First-principles data

formula	symmetry	system	functional	result
Se2W	-	nanosheet, two layers, turned 180°, Se over a hollow	HSE06	ionization potential 5.48 eV
In2AlGaP2As2	Pm	3 + 3 superlattice	PBE	electron effective mass 0.05 m₀
MoTe2	-	nanosheet, two layers, turned 180°, Te over a hollow	r2SCAN+rVV10	conduction band minimum below the vacuum level 3.94 eV
ordered Cd0.5Zn0.5Se0.5S0.5	P-4m2	2 + 2 superlattice	r2SCAN	mh* (harmonic average over directions) 0.313 m₀